Calculated properties

At the DD-PBE0 on HSE06 geometries level, the Ge_Si-Te_Si associate in diamond cubic Si in Fd-3m (charge +1, spin 1/2, about C3v symmetry, nucleus: Si with 4 Si at 2.35 to 2.36 Å, 3.61 Å from the atom with the most spin, mean of 3 alike) (remark: probably depends on the cell's size; sensitive to the k-mesh) shows a net spin on the atom (in its Voronoi cell) of 0.008 electrons.
At the ωB97X-D3(BJ) level, the transition state for conversion of MoO2Cl2 and HBr into MoO2BrCl and HCl by homogeneous vapor-phase protonolysis (singlet path) shows a magnitude of the imaginary frequency of 488 cm-1 and a total Hirshfeld charge on the first reactant's atoms of -0.05 e.
According to r2SCAN-D4/SMD//B3LYP-D4, the aqueous cleavage of the Si-O bond of Si(CH3)(OH)2-OSiH3 (a cluster model of a low-k organosilicate) by water (6 further explicit waters, in pure water, associative path) (remark: this method missed its lab check) has a Gibbs energy barrier at 25 °C (largest rise from the reactants or any minimum reached first) of 85.6 kJ/mol and a log10 of the Eyring rate per bond in s⁻¹ (25 °C, in pure water) of -2.2.
At the hybrid DFT (HSE06) level, tetragonal (P42/nmc) HfO2 with Ho on 6.25% of the cation sites and compensating vacancies on 1.56% of the O sites (stress-free, one quasi-random Hf30Ho2O63 cell) (remark: not checked against measurements; the tetragonal cell is distorted, and is tetragonal only on average) shows a shortest edge of the pseudocubic cell of 5.081 Å, a middle edge of the pseudocubic cell of 5.102 Å and a longest edge of the pseudocubic cell of 5.181 Å.
At the DFT (r2SCAN) level, an O atom (bonded to 1 In, 1 Ga and 2 Zn; 2.81 Å from the defect) at an O vacancy with one H 2.7 Å away (charge -1; as H on metal; the missing O was bonded to 1 In and 3 Zn; the metals nearest to the vacant site are In at 1.4 Å, Zn at 2.2 Å, Zn at 2.4 Å, Zn at 3.0 Å and In at 3.2 Å) in amorphous-phase InGaZnO4 (remark: such values missed their lab check; a learned potential made the glass; metals trap two of the electrons, and in HSE06 such forms are almost never as stable as charge +1; includes a lasting rearrangement of the glass) shows a quadrupole coupling C_Q of ¹⁷O of -3.19 MHz and a field-gradient asymmetry η of 0.42.
According to PBEsol on rescaled r2SCAN geometries, B_i in VSi2 in P6222 (most stable site, B next to 4 Si and 4 V, B taken from α-rhombohedral B) (remark: not checked against measurements) has a solution energy (without zero-point energy) of 1.34 eV.
At the DFT (r2SCAN) level, Pd at the (11-21)[1-100] symmetric tilt grain boundary in hcp Ru (one solute atom per 0.84 nm²) (remark: not checked against measurements; the host has moments that may be an artifact) shows a free-surface segregation energy from a substitutional site in bulk Ru (negative if bound) (solute at its most stable site on either fracture surface) of -1.39 eV.
At the DD-PBE0 on HSE06 geometries level, C on Si's site next to Zr on Si's site in alpha-quartz SiO2 in P3221 (charge +1, spin 1/2, about C1 symmetry, nucleus: C with 3 O at 1.25 to 1.30 Å, part of the defect, 2.61 Å from the atom with the most spin) shows an isotropic ¹³C hyperfine coupling a of -0.23 MHz, an axial ¹³C hyperfine coupling b (A∥ = a + 2b) of 1.04 MHz and a net spin on the atom (in its Voronoi cell) of 0.000 electrons.
According to G0W0@ωB97X-D3(BJ)//ωB97X-D3(BJ), gaseous GeCl(OH)3 (name: chlorotrihydroxygermane) has a binding energy of occupied level 7 (counted from the highest, with levels of like energy grouped) of 17.7 eV and a binding energy of occupied level 8 (counted from the highest, with levels of like energy grouped) of 20.0 eV.
According to r2SCAN on HSE06 geometries, the Y_La-O_i associate in hexagonal La2O3 (charge -1, spin 1/2, about Cs symmetry, nucleus: O with 4 La at 2.28 to 2.44 Å and 1 O at 2.51 Å, 2.51 Å from the atom with the most spin) (remark: this charge is never the stable one) has a quadrupole coupling eQVzz/h of ¹⁷O of 0.99 MHz and a net spin on the atom (in its Voronoi cell) of 0.028 electrons.
According to r2SCAN+rVV10, the removal of one surface atom as H2O(g) on surface obtained by adsorbing 4.6 HBr per nm² on the bare (111) face of bixbyite-structured Y2O3 (1.94 nm² cell) (remark: not checked against measurements; a rebuilt layer, which a real surface needn't reach; an upper bound) has a removal energy (at the easiest site found, with any ligands taken from the surface) of 1.47 eV.
According to ωB97X-D3(BJ), the gas-phase insertion SiH(N(CH3)2)3 + SiF2 → CH3N(CH3)Si(N(CH3)2)(SiHF2)N(CH3)CH3 has a Si-H distance (reacting bond in the first reactant) of 1.49 Å, a Si-H Mayer bond order (reacting bond in the first reactant) of 0.97 and a Hirshfeld charge on the Si in the first reactant of 0.41 e.
At the r2SCAN+rVV10 level, Cl_i in B1 PbSe (remark: the guest may have taken a host atom's site) shows a distance from the Cl atom to its nearest neighbour, Se (charge +1) of 2.82 Å.
According to DFT (r2SCAN), an O atom (neighbours Ga at 1.90 Å (which has 4 O), Zn at 2.03 Å (4 O), Zn at 2.14 Å (4 O), In at 2.17 Å (4 O)) in a-InGaZnO (In:Ga:Zn = 1:1:4) (defect-free, quenched sample 6) (remark: not checked against measurements; a learned potential made the glass) has an initial-state O 1s binding-energy shift (relative to its element's mean in the defect-free film) of 0.47 eV.
At the r2SCAN+rVV10 level, a 4-atom Ti cluster on bare AlN(10-10) (lowest form found, unreacted with the surface) (remark: this method missed its lab check; the intact adatom is only metastable; the flat form isn't level) shows a binding energy per atom against isolated adatoms (positive if bound) of 0.40 eV and an energy to detach one atom as an isolated adatom of 0.72 eV.
At the transition-state theory on HSE06//r2SCAN+rVV10 level, an isolated O adatom on a 1T-PtS2 monolayer (remark: the same calculation in r2SCAN+rVV10 missed its lab check on barriers; the prefactor is assumed, and may be tenfold off) shows a rate per path of hopping in the easiest direction (25 °C) of 6.7e-31 s⁻¹, a rate per path of hopping in the easiest direction (100 °C) of 3.6e-22 s⁻¹, a rate per path of hopping in the easiest direction (250 °C) of 3.5e-12 s⁻¹ and a rate per path of hopping in the easiest direction (400 °C) of 1.3e-06 s⁻¹.